DFT results

Crystal; System; Method; Remark; ΔE of the initial state vs. lone neutral DB, free H2 and one hole at E_VBM(Al0.25Ga0.75N) [eV]; Transition-state energy relative to an isolated neutral dangling bond, gas-phase H2 and a hole at the valence-band maximum of Al0.25Ga0.75N [eV]
near-interface Si dangling bond with three N back-bonds at Si3N4 on both polar faces of Al0.25Ga0.75N; 1.0 Å into the amorphous Si3N4 from interface 2, the N face, (000-1), of Al0.25Ga0.75N against Si3N4, total charge +1, reaction: Si-H + H on an anion → bare Si + H2; HISS; "one path at one site in one model; the bonds that change differ from those named; not checked against measurements"; -5.11; -3.13